Simulation summary

## Ca2Ba2As2O (I4/mmm)
HSE06 results
computed smallest direct gap: 1.167 eV

## cubic perovskite NiTlF3
r2SCAN results
remark: not the ground state
volume: 13.7 Å³ per atom

## ordered Mg2Ir2GaSi0.5Ge0.5 (I4mm)
HISS+SOC results
computed band gap: 0.00 eV

## CeLi3Sb2 (P-3m1), under +2.4% shear between [11-20] and [1-100]
B1WC results
largest spin moment on one atom: 0.986 μB

## Co5Hg (Cmmm)
r2SCAN results
bulk modulus: 163 GPa

## ordered Mg0.75Cd0.25S (P-43m)
GW (G0W0@HSE06) results
computed smallest direct gap: 4.610 eV
median energy of the optical transitions: 8.746 eV

## BaCuO6I (P-31c)
r2SCAN results
density: 5.258 g/cm³
mean distance to the nearest neighbour: 1.984 Å
lattice constant a: 5.182 Å
lattice constant c: 11.51 Å

## Tl2TeO4 (I4/mmm)
PBEsol results
electron effective mass: 0.68 electron masses

## C4H6Se (C2/c)
SCAN+rVV10 results
formation energy: 0.07 eV per atom

## HfZrAg8 (C2/m)
HSE06 results
density of states within about 0.2 eV of the Fermi level: 0.372 states/eV per atom

## Ir2CrHf (P2/m)
PBEsol results
density of states within about 0.2 eV of the Fermi level: 0.789 states/eV per atom

## SnHgS2 (P-3m1)
B1WC results
computed smallest direct gap: 1.370 eV

## InB2N3 (P6_3/m)
r2SCAN+rVV10 results
electron effective mass: 0.31 electron masses

## C26H8F4N4S2 (P2_1/c), P = 1.5 GPa
rVV10 results
computed band gap: 0.27 eV

## HgNiPt4 (P4/mmm)
PBEsol results
density: 19.19 g/cm³
mean distance to the nearest neighbour: 2.682 Å
lattice constant a: 2.805 Å
lattice constant c: 11.44 Å
mean distance from the Hg site to its 12 nearest neighbours: 2.872 Å

## NiPd2Co (I4/mmm)
PBEsol+DMFT results
largest lasting moment of a d shell in the paramagnet: 1.837 μB
largest instantaneous moment of a d shell: 1.971 μB